Simulation summary

formula	symmetry	system	functional	remark	result
Zr₃CoGa₃	Cmcm	-	DFT (r2SCAN)	-	ΔEf -0.6 eV per atom
Ca₂Bi₁₀O₁₇	P1	As interstitial defect	r2SCAN+rVV10, against HSE06's band edges	-	defect donor level below the conduction band edge 1.21 eV; acceptor ionisation energy (EA − EV) 2.27 eV; energy separation between the deepest defect level and the nearest band edge 1.60 eV
Zr₄Ni₂N	Fd-3m	-	DFT (r2SCAN)	-	crystallographic density Dx 7.29 g/cm3; energy above the convex hull of competing phases 37 meV/atom; cohesive energy 6.11 eV per atom; total density of states (TDOS) at EF 0.63 per eV per atom
(112)-oriented ScMnPt₂ surface	I4/mmm	-	DFT (r2SCAN)	-	workfunction 4.2 eV
HgGa2Se2	R-3m	(0001) surface	band alignment in G0W0 (on r2SCAN's bands)	-	G0W0 ionization potential 6.31 eV; E_vac − E_CBM (G_0W_0) 4.21 eV; E_CBM − E(H⁺/H₂) at pH 7 (G0W0, vacuum energy scale) -0.18 eV; G0W0 driving force for oxygen evolution at pH 7 1.05 eV; lower of the G0W0 driving forces for HER and OER on the most stable facet at pH 7 -0.18 eV
ZrNi₂Si₂	P4/nmm	ISPIN = 1	DFT (r2SCAN)	-	ΔEf -0.8 eV per atom
Tl₃Cu₂Br₆	I4/mmm	-	DFT (r2SCAN)	-	calculated E_gap 0.0 eV
Ba2Cd3Bi4	Cmce	-	DFT (r2SCAN)	-	ΔEf -0.6 eV per atom
ordered Ga₀.₅Al₀.₅N	P3m1	-	r2SCANh	-	calculated smallest valence-to-conduction band separation at the same k-point 4.19 eV; crystallographic density Dx 4.78 g/cm3; energy above the convex hull of competing phases 8 meV/atom
Ba₈V₇O₂₂	C2/m	-	r2SCAN+U	the magnetic order is undecided	net spin moment 0.2 Bohr magnetons per atom
Pt₃Ag₂	R-3m	-	BEEF-vdW	-	crystallographic density Dx 15.91 g/cm3; energy above the convex hull of competing phases 20 meV/atom; total density of states (TDOS) at EF 0.87 per eV per atom
(112)-oriented Rh₂HfGa surface	I4/mmm	-	the study of adsorption in HSE06+D4 (starting from r2SCAN's structures)	-	ΔE_ads of H (HSE06-D4) -0.74 eV; ΔE_ads of S (HSE06-D4) -2.13 eV; difference in adsorption energies ΔE_ads(H) − ΔE_ads(S) from D4-corrected HSE06 1.40 eV
CuMg₃₀AlO₃₂	P4/mmm	-	hybrid DFT (HSE06)	-	atomic volume 9 Å3/atom
SnV₂O₇	Pa-3	-	hybrid DFT (HSE06)	-	calculated smallest valence-to-conduction band separation at the same k-point 4.28 eV
CaBiSe₂F	P4/nmm	H interstitial defect	the study of a defect (r2SCAN+rVV10, against HSE06's band edges)	-	defect formation energy E_f (EF at midgap, most favorable chemical potentials) 0.88 eV
Rb₂Ca(CO₃)₂	R-3m	-	DFT (r2SCAN)	-	bulk modulus B 47 GPa